When B₂₃Fe₅₇Ta₂₀ glass is calculated with r2SCAN (remark: a learned potential made the glass), the harmonic phonon specific heat at 500 K is 0.329 kJ/(kg K) and the harmonic phonon specific heat at 600 K is 0.335 kJ/(kg K). We ran r2SCAN+rVV10 on amorphous Se₇₆Si₂₄ (remark: a learned potential made the glass) and found that its harmonic phonon specific heat at 500 K is 0.359 kJ/(kg K) and its harmonic phonon specific heat at 600 K is 0.364 kJ/(kg K). When amorphous Si77H12N11 at 2.346 g/cm³ is calculated with r2SCAN+rVV10 (remark: a learned potential made the glass), the harmonic phonon specific heat at 500 K is 0.909 kJ/(kg K) and the harmonic phonon specific heat at 600 K is 0.945 kJ/(kg K). We ran r2SCAN+rVV10 on amorphous Al56Zr39Ta5 oxide (remark: a learned potential made the glass) and found that its harmonic phonon specific heat at 500 K is 0.671 kJ/(kg K) and its harmonic phonon specific heat at 600 K is 0.700 kJ/(kg K). When amorphous HfZrLaAlOxNy (Hf:Zr:La:Al = 39:27:26:8, O:N = 58:42) is calculated with r2SCAN+rVV10 (remark: a learned potential made the glass), the harmonic phonon specific heat at 500 K is 0.363 kJ/(kg K) and the harmonic phonon specific heat at 600 K is 0.374 kJ/(kg K). When amorphous As₃₉Ge₆Te₅₅ is calculated with r2SCAN+rVV10 (remark: a learned potential made the glass), the harmonic phonon specific heat at 100 K is 0.186 kJ/(kg K), the harmonic phonon specific heat at 150 K is 0.211 kJ/(kg K), the harmonic phonon specific heat at 200 K is 0.223 kJ/(kg K), the harmonic phonon specific heat at 250 K is 0.229 kJ/(kg K), the harmonic phonon specific heat at 300 K is 0.232 kJ/(kg K) and the harmonic phonon specific heat at 400 K is 0.236 kJ/(kg K). When B₁₃Fe₆₉Nb₁₈ glass is calculated with r2SCAN (remark: a learned potential made the glass), the harmonic phonon specific heat at 500 K is 0.423 kJ/(kg K) and the harmonic phonon specific heat at 600 K is 0.429 kJ/(kg K). We ran r2SCAN+rVV10 on amorphous B₀.₅Mg₀.₄Si₀.₁O₁.₃₅ (remark: a learned potential made the glass) and found that its harmonic phonon specific heat at 100 K is 0.314 kJ/(kg K), its harmonic phonon specific heat at 150 K is 0.497 kJ/(kg K), its harmonic phonon specific heat at 200 K is 0.650 kJ/(kg K), its harmonic phonon specific heat at 250 K is 0.776 kJ/(kg K), its harmonic phonon specific heat at 300 K is 0.881 kJ/(kg K) and its harmonic phonon specific heat at 400 K is 1.04 kJ/(kg K). We ran r2SCAN+rVV10 on amorphous Ta₀.₉₂Nb₀.₀₈O₂.₅ (remark: a learned potential made the glass) and found that its harmonic phonon specific heat at 100 K is 0.131 kJ/(kg K), its harmonic phonon specific heat at 150 K is 0.191 kJ/(kg K), its harmonic phonon specific heat at 200 K is 0.238 kJ/(kg K), its harmonic phonon specific heat at 250 K is 0.273 kJ/(kg K), its harmonic phonon specific heat at 300 K is 0.300 kJ/(kg K) and its harmonic phonon specific heat at 400 K is 0.336 kJ/(kg K). We ran r2SCAN+rVV10 on amorphous Si₀.₅Al₀.₃₆Ti₀.₁₄O₁.₈₂ (remark: a learned potential made the glass) and found that its harmonic phonon specific heat at 100 K is 0.256 kJ/(kg K), its harmonic phonon specific heat at 150 K is 0.412 kJ/(kg K), its harmonic phonon specific heat at 200 K is 0.543 kJ/(kg K), its harmonic phonon specific heat at 250 K is 0.652 kJ/(kg K), its harmonic phonon specific heat at 300 K is 0.740 kJ/(kg K) and its harmonic phonon specific heat at 400 K is 0.870 kJ/(kg K). When Ca₂₇Cu₉Hf₂₃Zr₄₁ glass is calculated with r2SCAN (remark: a learned potential made the glass; the alloy has partly unmixed), the harmonic phonon specific heat at 500 K is 0.259 kJ/(kg K) and the harmonic phonon specific heat at 600 K is 0.260 kJ/(kg K). When amorphous C₀.₆₃Si₀.₂₁N₀.₁₆ (ρ = 2.196 g/cm³) is calculated with r2SCAN+rVV10 (remark: a learned potential made the glass), the harmonic phonon specific heat at 500 K is 1.12 kJ/(kg K) and the harmonic phonon specific heat at 600 K is 1.22 kJ/(kg K). We ran r2SCAN+rVV10 on amorphous Zn₀.₄₆In₀.₃₅Sn₀.₁₉O₁.₃₆₅ (remark: a learned potential made the glass) and found that its harmonic phonon specific heat at 500 K is 0.469 kJ/(kg K) and its harmonic phonon specific heat at 600 K is 0.482 kJ/(kg K). We ran r2SCAN on B₁₄Fe₇₆Nb₁₀ glass (remark: a learned potential made the glass) and found that its harmonic phonon specific heat at 500 K is 0.445 kJ/(kg K) and its harmonic phonon specific heat at 600 K is 0.451 kJ/(kg K). We ran r2SCAN+rVV10 on amorphous Al91Si9 oxide (remark: a learned potential made the glass) and found that its harmonic phonon specific heat at 500 K is 1.01 kJ/(kg K) and its harmonic phonon specific heat at 600 K is 1.07 kJ/(kg K). When amorphous Si29Ag8S63 is calculated with r2SCAN+rVV10 (remark: a learned potential made the glass), the harmonic phonon specific heat at 500 K is 0.628 kJ/(kg K) and the harmonic phonon specific heat at 600 K is 0.641 kJ/(kg K). We ran r2SCAN+rVV10 on amorphous Si₀.₈₆Sr₀.₀₈Al₀.₀₆O₁.₈₉ (remark: a learned potential made the glass; the cells have voids) and found that its harmonic phonon specific heat at 100 K is 0.257 kJ/(kg K), its harmonic phonon specific heat at 150 K is 0.397 kJ/(kg K), its harmonic phonon specific heat at 200 K is 0.514 kJ/(kg K), its harmonic phonon specific heat at 250 K is 0.611 kJ/(kg K), its harmonic phonon specific heat at 300 K is 0.693 kJ/(kg K) and its harmonic phonon specific heat at 400 K is 0.818 kJ/(kg K). We ran r2SCAN+rVV10 on amorphous Si₀.₈₃B₀.₁₇O₁.₉₁₅ (remark: a learned potential made the glass; the cells have voids) and found that its harmonic phonon specific heat at 500 K is 0.999 kJ/(kg K) and its harmonic phonon specific heat at 600 K is 1.07 kJ/(kg K). When amorphous Sn₀.₅₂Zn₀.₃₅W₀.₁₃O₁.₇₈ is calculated with r2SCAN+rVV10 (remark: a learned potential made the glass), the harmonic phonon specific heat at 500 K is 0.452 kJ/(kg K) and the harmonic phonon specific heat at 600 K is 0.466 kJ/(kg K). We ran r2SCAN+rVV10 on amorphous S₀.₅Ge₀.₃Te₀.₂ (remark: a learned potential made the glass) and found that its harmonic phonon specific heat at 100 K is 0.226 kJ/(kg K), its harmonic phonon specific heat at 150 K is 0.285 kJ/(kg K), its harmonic phonon specific heat at 200 K is 0.321 kJ/(kg K), its harmonic phonon specific heat at 250 K is 0.342 kJ/(kg K), its harmonic phonon specific heat at 300 K is 0.356 kJ/(kg K) and its harmonic phonon specific heat at 400 K is 0.371 kJ/(kg K). When B₇Co₅₄Fe₁₉Zr₂₀ glass is calculated with r2SCAN (remark: a learned potential made the glass), the harmonic phonon specific heat at 100 K is 0.226 kJ/(kg K), the harmonic phonon specific heat at 150 K is 0.298 kJ/(kg K), the harmonic phonon specific heat at 200 K is 0.336 kJ/(kg K), the harmonic phonon specific heat at 250 K is 0.357 kJ/(kg K), the harmonic phonon specific heat at 300 K is 0.370 kJ/(kg K) and the harmonic phonon specific heat at 400 K is 0.385 kJ/(kg K). We ran r2SCAN+rVV10 on amorphous Ge₅Sb₁₇Se₅₈Te₂₀ (remark: a learned potential made the glass) and found that its harmonic phonon specific heat at 100 K is 0.199 kJ/(kg K), its harmonic phonon specific heat at 150 K is 0.228 kJ/(kg K), its harmonic phonon specific heat at 200 K is 0.241 kJ/(kg K), its harmonic phonon specific heat at 250 K is 0.247 kJ/(kg K), its harmonic phonon specific heat at 300 K is 0.251 kJ/(kg K) and its harmonic phonon specific heat at 400 K is 0.255 kJ/(kg K). When amorphous La44Ta25Si21Hf10 oxide is calculated with r2SCAN+rVV10 (remark: a learned potential made the glass), the harmonic phonon specific heat at 100 K is 0.157 kJ/(kg K), the harmonic phonon specific heat at 150 K is 0.222 kJ/(kg K), the harmonic phonon specific heat at 200 K is 0.272 kJ/(kg K), the harmonic phonon specific heat at 250 K is 0.309 kJ/(kg K), the harmonic phonon specific heat at 300 K is 0.337 kJ/(kg K) and the harmonic phonon specific heat at 400 K is 0.375 kJ/(kg K). We ran r2SCAN+rVV10 on amorphous Al76B18Si6 oxide (remark: a learned potential made the glass) and found that its harmonic phonon specific heat at 500 K is 1.04 kJ/(kg K) and its harmonic phonon specific heat at 600 K is 1.11 kJ/(kg K). We ran r2SCAN+rVV10 on amorphous Bi70Nb14Ta9Ti7 oxide (remark: a learned potential made the glass) and found that its harmonic phonon specific heat at 100 K is 0.140 kJ/(kg K), its harmonic phonon specific heat at 150 K is 0.189 kJ/(kg K), its harmonic phonon specific heat at 200 K is 0.225 kJ/(kg K), its harmonic phonon specific heat at 250 K is 0.251 kJ/(kg K), its harmonic phonon specific heat at 300 K is 0.269 kJ/(kg K) and its harmonic phonon specific heat at 400 K is 0.292 kJ/(kg K). When Ni₃₆Ti₆₄ glass is calculated with r2SCAN (remark: a learned potential made the glass), the harmonic phonon specific heat at 100 K is 0.277 kJ/(kg K), the harmonic phonon specific heat at 150 K is 0.367 kJ/(kg K), the harmonic phonon specific heat at 200 K is 0.411 kJ/(kg K), the harmonic phonon specific heat at 250 K is 0.434 kJ/(kg K), the harmonic phonon specific heat at 300 K is 0.448 kJ/(kg K) and the harmonic phonon specific heat at 400 K is 0.462 kJ/(kg K). We ran r2SCAN+rVV10 on amorphous Ga₂₉Ge₁₃Se₅₈ (remark: a learned potential made the glass) and found that its harmonic phonon specific heat at 100 K is 0.224 kJ/(kg K), its harmonic phonon specific heat at 150 K is 0.271 kJ/(kg K), its harmonic phonon specific heat at 200 K is 0.294 kJ/(kg K), its harmonic phonon specific heat at 250 K is 0.306 kJ/(kg K), its harmonic phonon specific heat at 300 K is 0.313 kJ/(kg K) and its harmonic phonon specific heat at 400 K is 0.320 kJ/(kg K). We ran r2SCAN+rVV10 on amorphous C–H (95 at.% C and 5 at.% H, ρ = 2.440 g/cm³) (remark: a learned potential made the glass) and found that its harmonic phonon specific heat at 100 K is 0.119 kJ/(kg K), its harmonic phonon specific heat at 150 K is 0.264 kJ/(kg K), its harmonic phonon specific heat at 200 K is 0.431 kJ/(kg K), its harmonic phonon specific heat at 250 K is 0.601 kJ/(kg K), its harmonic phonon specific heat at 300 K is 0.765 kJ/(kg K) and its harmonic phonon specific heat at 400 K is 1.06 kJ/(kg K). When amorphous Al51La33Ta16 oxide is calculated with r2SCAN+rVV10 (remark: a learned potential made the glass), the harmonic phonon specific heat at 100 K is 0.170 kJ/(kg K), the harmonic phonon specific heat at 150 K is 0.255 kJ/(kg K), the harmonic phonon specific heat at 200 K is 0.323 kJ/(kg K), the harmonic phonon specific heat at 250 K is 0.376 kJ/(kg K), the harmonic phonon specific heat at 300 K is 0.417 kJ/(kg K) and the harmonic phonon specific heat at 400 K is 0.471 kJ/(kg K). We ran r2SCAN on Mg₀.₇Zn₀.₃ glass (remark: a learned potential made the glass; some cells are partly ordered) and found that its harmonic phonon specific heat at 500 K is 0.666 kJ/(kg K) and its harmonic phonon specific heat at 600 K is 0.671 kJ/(kg K). We ran r2SCAN on amorphous Fe78Co12P10 (remark: a learned potential made the glass; some cells are partly ordered) and found that its harmonic phonon specific heat at 500 K is 0.449 kJ/(kg K) and its harmonic phonon specific heat at 600 K is 0.453 kJ/(kg K). We ran r2SCAN+rVV10 on amorphous C-Si (50 at.% Si, balance C, ρ = 2.86 g/cm³) (remark: a learned potential made the glass) and found that its harmonic phonon specific heat at 100 K is 0.155 kJ/(kg K), its harmonic phonon specific heat at 150 K is 0.325 kJ/(kg K), its harmonic phonon specific heat at 200 K is 0.489 kJ/(kg K), its harmonic phonon specific heat at 250 K is 0.629 kJ/(kg K), its harmonic phonon specific heat at 300 K is 0.743 kJ/(kg K) and its harmonic phonon specific heat at 400 K is 0.904 kJ/(kg K).